First-principles data

According to r2SCAN+U, Li₂Mn(CO₃)(PO₄) (P2₁/m) has an effective mass of electrons of 1.40 m_e.
According to DFT-r2SCAN, SrTiF₆ (strontium hexafluorotitanate) (Fm3̄m) has an effective mass of electrons of 9.50 m_e.
According to r2SCAN+rVV10, K₂UTiTe₄ (P2/m) has an effective mass of electrons of 0.83 m_e.
At the r2SCAN+rVV10 level, CrSbSe₃ (chromium antimony triselenide) (P2₁/m) shows an effective mass of electrons of 0.58 m_e.
At the r2SCAN+rVV10 level, Rb₂BaMgCl₆ (P2₁/c) shows an effective mass of electrons of 0.41 m_e.
According to r2SCAN+rVV10, Tl₃Pr₂DyTe₆ (C2/m) has an effective mass of electrons of 0.62 m_e.
According to DFT-r2SCAN, GdY₃S₆ (P2₁/m) has an effective mass of electrons of 0.80 m_e.
According to r2SCAN+rVV10, RbNaAt₂ (R3̄m) has an effective mass of electrons of 0.25 m_e.
According to r2SCAN+rVV10, C₂₀H₂₀CoN₂O₈ (P1̄) has an effective mass of electrons of 3.60 m_e.
At the DFT-r2SCAN level, CaAl₄O₇ (calcium dialuminate) (C2/c) shows an effective mass of electrons of 0.44 m_e.
At the DFT-r2SCAN level, Na₆SbO₅I (F4̄3m) shows an effective mass of electrons of 0.44 m_e.
According to r2SCAN+U+rVV10, RbBiMn₂Cl₈ (P1̄) has an effective mass of electrons of 2.30 m_e.